## O9 Pb3 Ti2 Zr1 [Pm, no. 6]
DFT (PBE) results
remark: doubtful
reciprocal of the direction-averaged inverse hole effective mass: 0.598 m₀

## Bi1 Br1 S1, freestanding sheet
DFT (r2SCAN) results
remark: doubtful: the k-points may have missed a band edge, or a crossing of bands
reciprocal of the direction-averaged inverse hole effective mass: 0.854 m₀

## Ba1 Li1 P1 [P-62m, no. 189]
DFT (PBE) results
reciprocal of the direction-averaged inverse hole effective mass: 0.309 m₀

## HfSn3O8 [P-42m], at 4 GPa
DFT (PBEsol) results
reciprocal of the direction-averaged inverse hole effective mass: 1.308 m₀

## Cs2 O8 Rb1 Ta1 [I-42m, no. 121], +3% isotropic strain within the (001) plane
DFT (PBE) results
reciprocal of the direction-averaged inverse hole effective mass: 5.045 m₀

## Br3 Cl3 La1 Y1 [P-6, no. 174]
DFT (PBE) results
remark: doubtful
reciprocal of the direction-averaged inverse hole effective mass: 1.014 m₀

## laurite (RuS₂)
DFT (r2SCAN) results
reciprocal of the direction-averaged inverse hole effective mass: 0.975 m₀

## Ge3 N8 Si1 Sn2 [Cm, no. 8], -2.4% [001] uniaxial strain
PW91 results
remark: doubtful
reciprocal of the direction-averaged inverse hole effective mass: 0.867 m₀

## WMoO4 [P-6m2], -2% biaxial strain in the (0001) plane
DFT (PBEsol) results
reciprocal of the direction-averaged inverse hole effective mass: 0.506 m₀

## Ba6 Ge1 O10 Si1 [I-42m, no. 121], -0.5% isotropic strain within the (110) plane
DFT (r2SCAN) results
remark: doubtful
reciprocal of the direction-averaged inverse hole effective mass: 1.225 m₀

## Al2 S1 Se1 [R3m, no. 160]
optB88-vdW results
reciprocal of the direction-averaged inverse hole effective mass: 0.499 m₀

## alpha-NaOH, -1% [100] uniaxial strain
revPBE+D3(BJ) results
remark: doubtful
reciprocal of the direction-averaged inverse hole effective mass: 2.373 m₀

## Bi1 Sb1 Te3, freestanding sheet, under an in-plane biaxial strain of +0.75%
WC results
reciprocal of the direction-averaged inverse hole effective mass: 0.598 m₀

## S2 Sn1 Zn1 [P-6m2, no. 187]
rVV10 results
reciprocal of the direction-averaged inverse hole effective mass: 1.315 m₀

## Bi1 Cu1 Mn2 Se4 [Cm, no. 8], +1% [010] uniaxial strain
DFT (PBEsol) results
reciprocal of the direction-averaged inverse hole effective mass: 1.226 m₀
maximum local spin moment: 3.881 μ_B
strain energy E_s: 0.301 meV per atom
uniaxial stress σ (positive in tension): 0.429 GPa

## Cl3 Ga4 N3, freestanding sheet, ε = +2% along the shortest lattice translation, zero transverse strain
DFT (LDA) results
reciprocal of the direction-averaged inverse hole effective mass: 2.128 m₀
strain energy E_s: 4.672 meV per atom
uniaxial membrane stress (negative in compression): 2.950 N/m